We ran r2SCANh on cubic calcium magnesium selenide Ca$_3$MgSe$_4$ (space group No. 221) and found that its atomic volume is 24.9 A^3/atom.

When CaHf5Pd (space group P2/m) is calculated with DFT-r2SCAN, the atomic volume is 22.4 A^3/atom.

When Zr2GeO2 (space group Pmma) is calculated with DFT-r2SCAN, the atomic volume is 16.4 A^3/atom.

We ran r2SCAN+rVV10 on monoclinic Ge$_5$Se$_4$S (space group No. 12) and found that its atomic volume is 23.3 A^3/atom.

When triclinic K$_8$Pb$_2$O$_7$(O$_2$) (space group No. 1) is calculated with DFT-r2SCAN, the atomic volume is 20.8 A^3/atom.

When monoclinic chromium iron boride CrFeB$_8$ (space group No. 14) is calculated with DFT-r2SCAN, the atomic volume is 7.3 A^3/atom.

We ran DFT-r2SCAN on tetragonal Fe$_2$NiPt intermetallic (space group No. 123) and found that its atomic volume is 12.6 A^3/atom.

We ran DFT-r2SCAN on CaTiInSi2 (space group Cmc21) and found that its atomic volume is 20.7 A^3/atom.